{"compound": "monoclinic La3GaO(0 1 0) slab", "space_group": "C2/m, monoclinic", "system": "film 8.7 angstroms in thickness", "method": "r2SCAN+D3(BJ)-ATM", "vacuum work function [eV]": 2.61}
{"compound": "tetragonal Zr2Sn", "space_group": "P4/nmm, tetragonal", "method": "DFT (PBEsol)", "frequency of the lowest Γ-point optical mode (negative values denote imaginary frequencies) [cm^-1]": 77.46}
{"compound": "monoclinic PbCdOCl2(0 1 0) slab", "space_group": "P21/c, monoclinic", "system": "film 12.1 angstroms in thickness", "method": "DFT (r2SCAN)", "surface energy γ [J/m²]": 0.22}
{"compound": "Zr3TaSi2", "space_group": "Fmm2", "system": "Nb substituting for Ta, 1 in 6", "method": "hybrid DFT (HSE06)", "DOS within ~0.4 eV of EF [states/eV per atom]": 0.350}
{"compound": "CrTi2TaN4", "space_group": "P2/m", "method": "hybrid DFT (HSE06)", "maximum site-projected spin moment [μ_B]": 2.588}
{"compound": "rhombohedral RbNdS2(11-20) slab", "space_group": "R-3m, rhombohedral", "system": "film 4.1 angstroms in thickness", "method": "HSEsol", "maximum site-projected spin moment [μ_B]": 2.857}
{"compound": "tetragonal Sc2RuBi", "space_group": "P4/mmm, tetragonal", "method": "MACE-MPA-0 (machine-learned potential)", "C11 [GPa]": 187.0, "C12 [GPa]": 28.18, "C13 [GPa]": 39.66, "C33 [GPa]": 83.47, "C44 [GPa]": -1.40}
{"compound": "hexagonal TiIrGe", "space_group": "P-62c, hexagonal", "system": "V_Ti⁰ defect, supercell of 36 atoms", "method": "TM", "DOS within ~0.4 eV of EF [states/eV per atom]": 0.503}
{"compound": "tetragonal ScHf2NbO8", "space_group": "I-4, tetragonal", "system": "V_O⁰ defect (3-fold site), supercell of 24 atoms", "method": "r2SCAN+D3(BJ)-ATM", "total magnetic moment per cell [μ_B]": 0.000, "maximum site-projected spin moment [μ_B]": 0.528}
{"compound": "hexagonal LiSrP(11-20) slab", "space_group": "P63/mmc, hexagonal", "system": "film 8.7 angstroms in thickness", "method": "rVV10", "E_vac − E_VBM [eV]": 3.48}
{"compound": "trigonal MgCd4Zn3S8", "space_group": "P3m1, trigonal", "system": "In_Zn defect (site 3 of 3), 16.7% In-doped", "method": "DD-r2SCANH", "remark": "doubtful", "total magnetic moment per cell [μ_B]": 0.250, "maximum site-projected spin moment [μ_B]": 0.063}
{"compound": "monoclinic Ni2BiSbP2", "space_group": "P21, monoclinic", "method": "PET-OMat-S (machine-learned potential)", "G_VRH [GPa]": 41.87, "E_VRH [GPa]": 110.7, "highest Γ-point phonon frequency of the simulation cell [cm^-1]": 305.0, "Hill-averaged Poisson ratio": 0.323, "longitudinal sound velocity vl (polycrystalline) [km/s]": 4.455, "transverse elastic wave velocity in the polycrystal [km/s]": 2.280}
{"compound": "monoclinic Ca2Pd6Sb(1 0 0) slab", "space_group": "C2/m, monoclinic", "system": "film 19.0 angstroms in thickness", "method": "r2SCAN-L", "DOS within ~0.2 eV of EF [states/eV per atom]": 0.469}
{"compound": "tetragonal CuSn4", "space_group": "P4/nbm, tetragonal", "method": "DFT (r2SCAN)", "V/N [Å³ per atom]": 24.2}
{"compound": "monoclinic InCuHfSeS2", "space_group": "P21/m, monoclinic", "method": "DFT (PBEsol)", "remark": "doubtful: the gap is so narrow that the bands may be inverted", "average electron effective mass [m₀]": 0.59}
{"compound": "Rh2PdSi2", "space_group": "P4/mbm", "system": "(101) surface, 10.3 Å film", "method": "HISS", "remark": "doubtful: it includes the strain energy of another functional's geometry", "surface energy γ [J/m²]": 2.03}